Computed values

Task: estimate the harmonic transition-state theory on r²SCAN+rVV10//rev-vdW-DF2 result for the HI(a) → H(a) + I(a) dissociation step on the Al/Sc-terminated Al3Sc(111) facet (remark: the same calculation in rev-vdW-DF2 missed its lab check on barriers; the saddle is mainly another motion than the bond's breaking).
Answer: lg(k_fwd/s⁻¹) at 200 °C 12.2, lg(k_fwd/s⁻¹) at 300 °C 12.4, lg(k_fwd/s⁻¹) at 400 °C 12.5, log10 of the reverse reaction rate per site in s⁻¹ at unit coverages and 300 °C -4.2 and common logarithm of the reaction probability per molecule striking the surface from the gas at 300 °C 0.0